Computed values

Formula & Space group & Functional & Result & experiment \\
\hline
BaPdSi$_2$ & Pmmn, No. 59 & r2SCAN & unscreened Drude plasma energy 3.99 eV; smallest principal Drude plasma energy ħω_p 0.99 eV; lowest plasmon energy 12.30 eV; solar-weighted absorptance of an optically thick sample 53 %; visible transmittance T$_{vis}$ at a film thickness of 10 nm 36 %; spectral width of the hyperbolic regime 0.80 eV & - \\
TlFeBr$_5$ & P-1, No. 2 & r²SCAN+U+rVV10 shifted to the HSE06 gap & theoretical onset–gap separation (E$_{onset}$ − E$_{gap}$) 0.09 eV; E$_{onset}$ (direct absorption, α = 10/μm) 2.69 eV; optical absorption coefficient for vertical transitions at a wavelength of 589 nm 0.00 per μm; ideal solar cell efficiency for a 0.5 μm thick absorber with direct absorption only 15.7 % & - \\
KTlZrF$_6$ & P-31c, No. 163 & r²SCAN shifted to the HSE06 gap & long-wavelength limit of the optical refractive index n$_∞$ 1.53; electronic dielectric constant 2.34; index of refraction n for 589 nm light 1.55; static electronic birefringence 0.012; birefringence (λ = 589 nm) 0.010; Abbe number 46 & - \\
La2Pt3AuGe4 & P-4m2 & r2SCAN & absorption cross section per particle volume (C$_{abs}$/V) for a small sphere immersed in water, 400 to 700 nm 20 μm²/μm³; absorption cross section per particle volume (C$_{abs}$/V) for a small sphere immersed in water, 700 to 1350 nm 7.4 μm²/μm³ & - \\
In$_{12}$Ga$_4$Rh$_2$O$_{15}$ & Pmn2$_1$, No. 31 & r²SCAN + SOC & r2SCAN band gap with spin-orbit coupling 1.95 eV & - \\
HgSeCl & P-1, No. 2 & r2SCAN & r2SCAN gap without SOC 0.85 eV & - \\
C8H12CdN6S4 & P21/c & r²SCAN+rVV10 shifted to the HSE06 gap & n$_b$(589 nm) 1.75; index of refraction at 589 nm along a principal axis tilted 44° from a 1.86; refractive index at 589 nm at 34° to the c axis 2.01 & - \\
Nb$_2$CuC MAX phase & - & r2SCAN & Im ε$_{inter}$ at ħω = 0.5 eV 47; Im ε$_{inter}$ at ħω = 0.75 eV 41; Im ε$_{inter}$ at ħω = 1 eV 33; Im ε$_{inter}$ at ħω = 1.25 eV 24; Im ε$_{inter}$ at ħω = 1.5 eV 24; Im ε$_{inter}$ at ħω = 2 eV 19 & - \\
Ba$_2$TeBr$_2$F & Ibam, No. 72 & r²SCAN+rVV10 & number of electrons in occupied 5p states per Ba atom 6.0; occupied Ba 5p band centre relative to E$_F$ -12.82 eV; number of electrons in occupied 5s states per Te atom 1.9; occupied Te 5s band centre relative to E$_F$ -10.19 eV; number of electrons in occupied 5p states per Te atom 4.7; occupied Te 5p band centre relative to E$_F$ -1.60 eV & - \\
CuPd$_2$O$_4$ & Fd-3m, No. 227 & r²SCAN+U & absorption cross section per particle volume (C$_{abs}$/V) for a small sphere immersed in water, 400 to 700 nm 27 μm²/μm³; absorption cross section per particle volume (C$_{abs}$/V) for a small sphere immersed in water, 700 to 1350 nm 6.4 μm²/μm³ & - \\
NaCa$_2$InCl$_8$ & P2/m, No. 10 & r²SCAN + SOC & spin-splitting energy ΔE (VB) 0.00 meV; valence-band spin-splitting strength α$_v$ 0.00 eV Å; conduction-band spin splitting Δ$_c$ 0.00 meV; spin-splitting parameter α of the conduction band 0.00 eV Å & - \\
LaRu2SbN & Cmcm & r2SCAN & DOS at the Fermi level (SOC included) 0.34 per eV per atom & - \\
BaZnPuO$_5$ & C2/c, No. 15 & r²SCAN shifted to the HSE06 gap & long-wavelength limit of the optical refractive index n$_∞$ 2.13; electronic dielectric constant 4.53; index of refraction n for 589 nm light 2.29; static electronic birefringence 0.056; birefringence (λ = 589 nm) 0.245; E$_{onset}$ (direct absorption, α = 1/μm) 2.47 eV & - \\
MgZr$_4$O$_9$ & C2/m, No. 12 & r2SCAN & electron effective mass along b 1.4 mₑ; effective electron mass in the c direction 3.0 mₑ & - \\
Nb5Mo4Cr & P4/mmm & r2SCAN & heat of formation -0.06 eV per atom & - \\
PdCuGa$_5$ & C2/c, No. 15 & r2SCAN & worst-axis ρ$_{0λ}$ 23.0 ×10⁻¹⁶ Ω m² & - \\
KPuO(AsO4) & C2/c & r²SCAN+U & number of electrons in occupied 4s states per As atom 0.5; centre of gravity of the occupied As 4s states with respect to the top of the valence band -9.18 eV; number of electrons in occupied 4p states per As atom 1.2; centre of gravity of the occupied As 4p states with respect to the top of the valence band -5.68 eV; number of electrons in occupied 2p states per O atom 4.8; centre of gravity of the occupied O 2p states with respect to the top of the valence band -3.19 eV & - \\
CdRhPuO6 & P-31c & r2SCAN & energy separation to the next valence band of the same spin 0.00 eV & - \\
TlBaFe$_2$Br$_8$ & P1, No. 1 & r²SCAN+U+rVV10 & n-type DOS effective mass 14 mₑ; N$_c$ at room temperature 1.4e+21 per cm³; spacing of the two lowest conduction bands in the spin channel of the CBM 0.02 eV; effective mass of a hole (m*$_h$) 25 mₑ; m$_h$* (DOS) 9.9 mₑ; valence-band effective DOS at room temperature 7.9e+20 per cm³ & - \\
Ni$_2$NbSb & P6$_3$/mmc, No. 194 & r2SCAN & number of electrons in occupied 5p states per Sb atom 3.6; occupied Sb 5p band centre relative to E$_F$ -5.14 eV & - \\
Zn2TeSe & Cm & HSE06 & theoretical band gap E$_g$ 2.11 eV & ZnSe0.5Te0.5 (alloy, F-43m): band gap = 2.12 eV \\
Al2GeBr8 & C2/m & r²SCAN+rVV10 & m$_e$* (14° from [100]) 1.4 mₑ; electron effective mass at 14° from c* 2.0 mₑ; electron effective mass along b 3.7 mₑ & - \\
CsLuFeS$_3$ & Cmcm, No. 63 & r²SCAN+rVV10 & centre of gravity of the occupied Fe 3d states with respect to the top of the valence band -3.62 eV; number of electrons in occupied 3p states per S atom 4.9; centre of gravity of the occupied S 3p states with respect to the top of the valence band -3.49 eV & - \\
RbNb2PSe10 & Pc & r²SCAN+rVV10 & avg. Bader charge (Rb) 0.84 e; avg. Bader charge (Nb) 1.52 e; avg. Bader charge (P) 0.52 e; avg. Bader charge (Se) -0.44 e & - \\